First-principles data

According to harmonic transition-state theory on RPBE//rev-vdW-DF2, ZnI$_{2}$* → ZnI* + I* on Mo(110) (remark: the barrier may be far too high, as the path may not begin at the reactant's lowest pose; the path may not begin at the reactant's pose; no saddle, as the path falls straight to the products) has a log10 of the reaction probability per gas-surface collision at 300 °C of 0.0.

According to harmonic transition-state theory on r²SCAN+rVV10//rev-vdW-DF2, the reaction Ru(PhEt)(chd)* → Ru(chd)* + PhEt* on Ru(0001) precovered with 0.6 PhEt per nm² (1.59 nm² cell, PhEt: ethylbenzene, chd: 1,3-cyclohexadiene) (remark: the same calculation in rev-vdW-DF2 missed its lab check on clean surfaces' barriers; any barrier to entering the layer is left out; DFT didn't follow the whole path; may be too fast, as any rise to the separated fragments isn't counted) has a log10 γ (reaction probability per gas-phase collision with the surface, no blocking by the layer, 300 °C) of 0.0.